Within rev-vdW-DF2, the ordered SrMg₀.₅Zn₀.₅ (110) surface (P4/mmm) (11.0 Å thin film) (remark: doubtful: it includes the strain energy of another functional's geometry) is found to have a surface formation energy of 0.59 J m-2.
The V_Cs[0] defect in Cr1 Cs1 Te2 (R3m) (periodic cell with 28 atoms) was studied in HSEsol (remark: doubtful: the moment doesn't fit the electron count, so bands are partly filled on this k-mesh), where its calculated widest gap in the density of states around EF equals 0.744 eV, its calculated energy gap between occupied and unoccupied states equals 0.000 eV, its total spin moment per cell equals 20.55 μ_B and its largest single-site spin moment (m_max) equals 3.452 μ_B.
Within SevenNet-0 (machine-learned potential), Ni substituting for Cu (next to 4 Au, 4 Cu and 4 Zn) in Au2Cu3Zn3 (Pmmm) (1 in 12) is found to have a substitutional energy of 0.03 eV.
A neutral La vacancy (site 3 of 5) in La14YAl (P4/mmm) (32-atom cell) was studied in DFT-r2SCAN, where its electronic density of states near the Fermi level (within about 0.4 eV) equals 1.488 states/eV per atom.
Within PET-OMat-S (machine-learned potential), the Al_Ni defect in Ni2 Pd1 Se2 (C2/m) (1 out of 16) is found to have a substitutional energy of -0.72 eV.
Within r2SCAN+SOC, a neutral vanadium-on-Pd antisite in Pd2 Pt4 V1 (C2/m) (periodic cell with 28 atoms) is found to have an electronic density of states near the Fermi level (within about 0.4 eV) of 0.944 states/eV per atom.
the In5 S7 (110) surface (C2/m) (3.6 Å thin film) was studied in PBEsol+D3(BJ), where its electronic density of states near the Fermi level (within about 0.2 eV) equals 0.405 states/eV per atom.
Within BEEF-vdW, the (11-20) surface of Au4In3Sb3 (P3m1) (9.1 Å film) is found to have a work function Φ of 4.50 eV.